{"compound": "monoclinic TlHSe", "space_group": "Pm", "system": "at the lattice parameters of CsHSe", "method": "HSE06", "calculated E_gap [eV]": 1.56}
{"compound": "tetragonal BaZn2GeAl", "space_group": "I4mm", "method": "r2SCAN", "electronic density of states near the Fermi level (within about 0.2 eV) [states/eV per atom]": 0.316}
{"compound": "monoclinic Ge2STe", "space_group": "Cm", "system": "biaxial ε∥ = -0.5%, (001) plane", "method": "PET-MAD-S 1.6 (machine-learned potential)", "remark": "doubtful: it relaxed to a cell whose proportions differ from the given one's by over 8%", "atomic volume [Å3/atom]": 24.8}
{"compound": "trigonal CsCu3O2", "space_group": "P-3m1", "method": "r2SCAN", "lowest zone-center optical phonon frequency (negative if imaginary) [cm⁻¹]": 44.02, "Tr(κL)/3 at room temperature [W m⁻¹ K⁻¹]": 1.274, "phonon thermal conductivity perpendicular to the c-axis at room temperature [W m⁻¹ K⁻¹]": 1.640, "c-axis component of the lattice thermal conductivity tensor at room temperature [W m⁻¹ K⁻¹]": 0.540, "average lattice thermal conductivity of the isotopically pure crystal at room temperature [W m⁻¹ K⁻¹]": 1.286}
{"compound": "tetragonal MgHgSn2P4", "space_group": "I-4", "system": "-0.8% uniaxial deformation along [001]", "method": "HSE06", "lowest zone-center optical phonon frequency (negative if imaginary) [cm⁻¹]": 55.83}
{"compound": "MgSnZn3O5", "space_group": "Imm2", "method": "r2SCAN", "heat of formation [eV atom⁻¹]": -1.66}
{"compound": "orthorhombic Cs2AuAs", "space_group": "Cmcm", "method": "PET-MAD-S 1.6 (machine-learned potential)", "remark": "without LO-TO splitting", "ω_max(Γ) [cm⁻¹]": 200}
{"compound": "monoclinic CsRb2NbSe3Te", "space_group": "Cm", "method": "MACE-MPA-0 (machine-learned potential)", "Hill shear modulus [GPa]": 6.91, "Young's modulus (Voigt–Reuss–Hill average) [GPa]": 17.79, "maximum phonon frequency at Γ (simulation cell) [cm⁻¹]": 299.5, "isotropic Poisson ratio (VRH)": 0.288, "isotropic aggregate VP [km/s]": 2.451, "transverse acoustic velocity vT in polycrystalline form [km/s]": 1.337}
{"compound": "orthorhombic BaYAgSTeSe", "space_group": "Cmc21", "method": "r2SCAN", "effective mass of electrons [m_e]": 0.53}
{"compound": "cubic VCu3", "space_group": "Pm-3m", "method": "rVV10", "net magnetic moment μ [μ_B/atom]": 0.75}
{"compound": "tetragonal SrMgPtGe2", "space_group": "I-4m2", "system": "biaxial ε∥ = +2.25%, (001) plane", "method": "HSE06", "electronic density of states near the Fermi level (within about 0.2 eV) [states/eV per atom]": 0.296, "energy difference ΔE with respect to the unstrained lattice [meV/atom]": 8.500, "mean in-plane stress σ∥ (positive = tensile) [GPa]": 2.708}
{"compound": "Ga3B2P3Sb2", "space_group": "R3m", "system": "+0.5% biaxial strain in the (0001) plane", "method": "SCAN+rVV10", "electronic density of states near the Fermi level (within about 0.2 eV) [states/eV per atom]": 0.104}